First-principles data

ZrV2B2(100) slab (I4/mmm, tetragonal), t_film = 5.1 Å by DFT-PBEsol -> net magnetic moment 0.2 μB/atom
V6IrGa (Pm-3, cubic), neutral vacant vanadium site (Va_V), supercell size: 32 atoms by HSEsol -> density of states within about 0.4 eV of the Fermi level 0.645 states/eV per atom
Cd4HgS4Se(010) slab (Imm2, orthorhombic), t_film = 4.2 Å by DFT-HSE06 -> surface energy 0.3 J/m2
rhombohedral NdOF(11-20) slab (R-3m, rhombohedral), t_film = 5.9 Å by DFT-PBEsol (remark: doubtful: the run may have ended in a false, metastable or unconverged electronic or spin state) -> ionization energy 2.9 eV
Ag2HgSnSTe3 (Cm, monoclinic), tin-site lead (PbSn), 1 of 4 replaced by r2SCAN+rVV10 -> calculated gap between filled and empty levels 0.101 eV
SrMgZn2(11-20) slab (R-3m, rhombohedral), t_film = 4.6 Å by TASK -> density of states within about 0.2 eV of the Fermi level 0.843 states/eV per atom
VMoO5 (P4/n, tetragonal), molybdenum-site niobium (Nb_Mo), 1 of 4 replaced by DFT-HSE06 (remark: doubtful) -> substitution energy -1.1 eV
Pd5AuAl6(001) slab (P2/m, monoclinic), t_film = 19.5 Å by DFT-HSE06 -> work function 4.8 eV
Sn3Se3S (P21/m, monoclinic), 2D slab, 1 monolayer by HISS -> calculated band gap 0.9 eV
Pb3MgZnSn3S8 (Cm, monoclinic) by DFT-PBEsol -> density 6.108 g/cm³, mean distance to the nearest neighbour 2.620 Å, lattice constant a 28.59 Å, lattice constant b 3.905 Å, lattice constant c 6.511 Å, β of the conventional cell 98.09 °
Ti3VCN3(11-20) slab (R3m, rhombohedral), t_film = 5.9 Å by r2SCAN+D3(BJ) -> density of states within about 0.2 eV of the Fermi level 0.556 states/eV per atom
CaZn2GaAl (Imm2), (100) surface, 10.2 Å film by DFT-r2SCAN -> mean distance to the nearest neighbour 2.643 Å, distance between the film's outermost nuclei 8.529 Å, shortest distance between two atoms 2.458 Å
ordered Sn0.8Ge0.2Se(110) slab (I4, tetragonal), t_film = 13.1 Å by DFT (LDA) -> electron affinity 4.0 eV
InClBr2 (P1, triclinic) by B1WC -> calculated widest gap near the Fermi level 3.880 eV, calculated gap between filled and empty levels 3.880 eV
Nb2Mn3Ir (P63/mmc, hexagonal) by PBEsol+DMFT -> largest lasting moment of a d shell in the paramagnet 0.387 μB, largest instantaneous moment of a d shell 2.063 μB
rhombohedral LaAlO3, aluminum-site hafnium (HfAl), 1 of 8 replaced by WC (remark: doubtful: it includes the strain energy of another functional's geometry) -> substitution energy 1.6 eV